When the CuS2 (100)/CaZn2As2 (10-11) interface is calculated with r²SCAN+rVV10 with HSE06 band edges (remark: this method failed a lab check: a barrier's change between two metals on one substrate), the Schottky barrier height for electrons is 1.45 eV and the Schottky barrier height for holes is -0.24 eV.
We ran r²SCAN+rVV10 with HSE06 band edges on the HfSi (001)/AlInAs2 (100) [zincblende (110)] interface (remark: this method failed a lab check: a barrier's change between two metals on one substrate) and found that its Schottky barrier height for electrons is 0.43 eV and its Schottky barrier height for holes is 0.97 eV.
We ran r²SCAN with HSE06 band edges on the C49-TiSi2/Si (110) interface, with Cl segregation (remark: this method failed its lab check) and found that its Schottky barrier height for electrons is 0.34 eV and its Schottky barrier height for holes is 0.78 eV.
We ran r²SCAN+rVV10 with HSE06 band edges on the LaRh (001)/MoO3 (100) interface (remark: this method failed a lab check: a barrier's change between two metals on one substrate) and found that its Schottky barrier height for electrons is 0.17 eV and its Schottky barrier height for holes is 3.03 eV.
We ran r²SCAN+rVV10 with HSE06 band edges on lithium metasilicate-structured Li2SiO3 (100) with a Fe (110) overlayer and found that its Schottky barrier height for electrons is 2.81 eV.
We ran r²SCAN with hybrid band edges on amorphous La0.7Si0.3O1.2N0.3 on GaN (remark: a learned potential made the glass; this method failed a lab check: barrier for electrons) and found that its electron barrier height is 1.904 eV.
When C49-TiSi2(010)/Si0.5Ge0.5(001) interface with interstitial chlorine (impurity sheet density 1.62×10¹⁴ cm⁻²) is calculated with r²SCAN (remark: the Fermi level reaches a band edge; a lone dopant may differ; an idealized interface; this method failed its lab check), the n-type SBH is 0.55 eV and the valence-band Schottky barrier is 0.04 eV.
When the PdCu/c-BN (110) interface is calculated with r²SCAN with HSE06 band edges (remark: this method failed its lab check), the Schottky barrier height for electrons is 2.99 eV and the Schottky barrier height for holes is 2.79 eV.
We ran r²SCAN+rVV10 with HSE06 band edges on the TaB2 (10-11)/InNbO4 (110) interface (remark: this method failed a lab check: a barrier's change between two metals on one substrate) and found that its Schottky barrier height for electrons is 0.91 eV and its Schottky barrier height for holes is 3.96 eV.
When the HfRu (110)/Ca2Sn (100) interface is calculated with r²SCAN+rVV10 with HSE06 band edges (remark: this method failed a lab check: a barrier's change between two metals on one substrate), the Schottky barrier height for electrons is 0.26 eV and the Schottky barrier height for holes is 0.12 eV.
We ran r²SCAN+rVV10 with HSE06 band edges on the Hf3AlN (010)/Ba2TiSi2O8 (100) interface (remark: this method failed a lab check: a barrier's change between two metals on one substrate) and found that its Schottky barrier height for electrons is 0.87 eV and its Schottky barrier height for holes is 4.99 eV.
We ran r²SCAN+rVV10 with HSE06 band edges on the ZrSi2 (010)/NaMgF3 (010) interface (remark: this method failed a lab check: a barrier's change between two metals on one substrate) and found that its Schottky barrier height for electrons is 1.49 eV and its Schottky barrier height for holes is 8.12 eV.
When the Sc3RuC4/BeTe (110) interface is calculated with r²SCAN with HSE06 band edges (remark: this method failed its lab check), the Schottky barrier height for electrons is 1.43 eV and the Schottky barrier height for holes is 0.98 eV.
When the TaC (100)/rhombohedral MoS2 (0001) interface is calculated with r²SCAN+rVV10 with HSE06 band edges (remark: this method failed a lab check: a barrier's change between two metals on one substrate), the Schottky barrier height for electrons is 0.33 eV and the Schottky barrier height for holes is 1.08 eV.
We ran r²SCAN with HSE06 band edges on HfC on InAs(110) (remark: this method failed a lab check: a barrier's change between two contacts on one III–V crystal; this method failed a lab check: a barrier's change between two nitrides or other such compounds on Si or Ge) and found that its Schottky barrier height for electrons is -0.66 eV and its Schottky barrier height for holes is 0.91 eV.
When the V2AlC/InGaP2 (001) interface is calculated with r²SCAN with HSE06 band edges (remark: this method failed its lab check), the Schottky barrier height for electrons is 0.81 eV and the Schottky barrier height for holes is 0.93 eV.